| Crystal | Case | Theory | Remark | Result |
|---|---|---|---|---|
| the aqueous cleavage of the Zr-N bond of ZrF3-NH2 (a cluster model of the oxidised surface of a nitride of Zr) by H2O2 (keeping its O-O bond) | 3 further explicit waters, etchant at 1 mol/L, a path on which the metal first binds the new group | r2SCAN-D4/SMD//B3LYP-D4 | this method missed its lab check; the change with temperature is unreliable; the metal has fewer neighbors than in many solids, so may react far more easily than its film; the metal may hold too few waters; ωB97M-V's barriers on metals are below measured ones | lg(k/s⁻¹) per bond from Eyring theory at 80 °C and c(etchant) = 1 mol/L 5.2 |
| amorphous In-Zn oxide (In:Zn = 1:3) | O atom (bonded to 1 In and 3 Zn; 2.90 Å from the defect) at an O vacancy (charge +2; the missing O was bonded to 1 In and 3 Zn; nearest metals Zn at 2.1 Å, Zn at 2.1 Å, In at 2.5 Å, Zn at 2.8 Å and In at 3.3 Å) | HSE06 on r2SCAN geometries | such values missed their lab check; a learned potential made the glass | C_Q (e²qQ/h) of ¹⁷O -1.99 MHz |
| SiHCl3(ads) → SiHCl2(ads) + Cl(ads) on CoSi2(111) (Si termination, Co precoverage 5.4 nm⁻²) | surface cell area 1.12 nm² | rev-vdW-DF2 | this method missed its lab check on clean surfaces' barriers; it may split as it lands; the program warned about an electronic state; DFT didn't follow the whole path | reaction barrier measured from the adsorbed reactant 0.25 eV |
| amorphous indium gallium oxide with an atomic In:Ga ratio of 1:2 | O atom (bonded to 1 In and 2 Ga; 3.66 Å from the defect) at an O vacancy (charge +2; the missing O was bonded to 3 Ga; nearest metals Ga at 1.8 Å, Ga at 2.1 Å, Ga at 2.8 Å, In at 3.1 Å and Ga at 3.5 Å) | r2SCAN | such values missed their lab check; a learned potential made the glass | C_Q (e²qQ/h) of ¹⁷O -3.61 MHz; EFG asymmetry parameter η 0.81 |
| amorphous In-Ga oxide (In:Ga = 1:5) | H atom (neighbours Ga at 1.64 Å (which has 3 O), Ga at 1.79 Å (4 O); nearest O at 2.49 and 2.70 Å) at an O vacancy holding one H (charge +1; as H on metal; the missing O was bonded to 1 In and 2 Ga; nearest metals Ga at 1.7 Å, Ga at 1.8 Å, In at 2.6 Å, Ga at 3.3 Å and In at 3.7 Å) | r2SCAN | such values missed their lab check, which had only other elements; a learned potential made the glass | ²H quadrupole coupling constant C_Q 0.100 MHz; EFG asymmetry parameter η 0.02 |
| WF6 adsorbed on Ge(110), with one H on each top Ge atom | coverage 0.74 per nm², intact | r2SCAN+rVV10 | not checked against measurements; the gap nearly closes, so it's sensitive to the cell and method | adsorption energy (negative if bound) -0.25 eV |
| the reaction Rh(EtCp)(CO)2* → Rh(EtCp)(CO)* + CO* on Rh(111) precovered with 10.2 H per nm² | 1.57 nm² cell | harmonic transition-state theory on r2SCAN+rVV10//rev-vdW-DF2 | the same calculation in rev-vdW-DF2 missed its lab check on clean surfaces' barriers; the slab's lower magnetic state isn't used; may be too fast, as any rise to the separated fragments isn't counted | decadic logarithm of the forward rate coefficient in s⁻¹ at 200 °C 13.0; decadic logarithm of the forward rate coefficient in s⁻¹ at 300 °C 13.1; decadic logarithm of the forward rate coefficient in s⁻¹ at 400 °C 13.1; base-10 logarithm of the reaction probability per incident gas molecule at 300 °C, if not blocked by the layer 0.0 |
| pristine tungsten (110) substrate | Al atom (bonded to 2 C and Cl, and to 3 W of the surface) of intact adsorbed AlMe2Cl, adsorbate coverage of 0.88 per nm² | RPBE ΔSCF on r2SCAN+rVV10 geometries | not checked against measurements; at best metastable, as a reacted form is lower | ΔBE(Al 2p3/2) vs. Al bonded to 2 C and Cl in AlMe2Cl(g) (adsorbate-free surface work function added) -2.90 eV |
| Ga-doped layered hexagonal Zn0.67Mg0.33O with charge-compensating cation vacancies (Ga on 8.33%, vacancies on 4.17% of cation sites), layers held flat | fully relaxed, single Zn26Mg16Ga4O48 SQS | HSE06 on r2SCAN+rVV10 geometries | this method missed its lab check | calculated electronic band gap (counting any defect levels) 3.28 eV |
| a shorted capacitor of wurtzite Al0.67Sc0.33N (0001) between Pt(111) electrodes | 8 cation planes thick, ordered alloy with zigzag chains of the rarer cation, fcc Pt strained to fit the film, abrupt single-domain model, with W in place of the metal of the electrode's first plane at its top interface, at the bottom electrode | spin-polarized r2SCAN+rVV10 on geometries relaxed without spin | the same calculation in r2SCAN+rVV10 missed its lab check; an electrode reconstructed; includes any change in the interface's bonding | Φn(P away from electrode) − Φn(P toward electrode) -0.47 eV |
| amorphous In-Ga-Zn-O (In:Ga:Zn = 3:2:1) | O atom (bonded to 1 In, 2 Ga and 1 Zn; 3.54 Å from the defect) at interstitial H (charge -1; as a hydroxyl; nearest metals Ga at 2.3 Å, Ga at 2.5 Å, In at 2.6 Å, In at 3.1 Å and In at 3.2 Å) | LAK on r2SCAN geometries | such values missed their lab check; a learned potential made the glass; metals trap two of the electrons, and in HSE06 such forms are almost never as stable as charge +1; includes a lasting rearrangement of the glass | C_Q (e²qQ/h) of ¹⁷O 2.53 MHz |
| amorphous Ta2O5 sandwiched between TiN(001) electrodes with 5.2 additional O atoms/nm² | Ta atom (bonded to 1 N at 1.88 Å and 4 O at 1.90 to 2.04 Å; bonded to the added N; 3.8 Å into the amorphous Ta2O5 from the electrode's outer plane) at N on O's site (2.0 Å into the amorphous Ta2O5 from the electrode's outer plane) in a stack | LAK ΔSCF on r2SCAN geometries | atoms' shifts narrowly missed their lab check; one small model of the interface; the oxide's binding energies are probably too high | EB^F(Ta 4f, solid) − EB^V(Ta 4f, TaF5 gas) -10.60 eV |
| 4H-carborundum | Mo dopant on a Si site (Mo_{Si}), 4H polytype, charge -1, spin 3/2, on the quasi-cubic site of Si, about Cs symmetry, nucleus: C with 3 Si at 1.85 Å and 1 Mo at 2.09 Å, 2.09 Å from the atom with the most spin | DD-PBE0 on HSE06 geometries | - | isotropic ¹³C hyperfine coupling constant -10.8 MHz; b(¹³C) (where A∥ = a + 2b) 0.55 MHz; spin-up minus spin-down electron count in the atom's Voronoi cell 0.064 electrons |
| gaseous FeF(CO)4 | name: tetracarbonylfluoroiron | G0W0@ωB97X-D3(BJ)//ωB97X-D3(BJ) | not checked against measurements | IE of occupied level 19, numbered from the top with degenerate levels merged 32.9 eV; IE of occupied level 20, numbered from the top with degenerate levels merged 35.8 eV |
| O vacancy near the SiO2/4H-SiC interface on the polar basal-plane faces | 5.2 Å into the amorphous SiO2 from interface 1, the Si face, (0001), of 4H-SiC against SiO2, total charge 0, reaction: Si-Si + a free H atom → Si• + H-Si, or a bridge of H | LC-ωPBE | one path at one site in one model; not checked against measurements | ΔEIS vs. the neutral site and an isolated H atom 0.08 eV; final-state energy relative to the neutral site and a free H atom -2.03 eV |
| TiSi2(C54)(001), rearranged from the bare surface, at 11.5 adsorbed S per nm² | removal of one surface atom as Ti(g), 1.57 nm² surface cell | rev-vdW-DF2//r2SCAN+rVV10 | not checked against measurements; a rebuilt layer, which a real surface needn't reach; an upper bound | removal energy at the easiest site found, with any ligands taken from the surface 7.55 eV |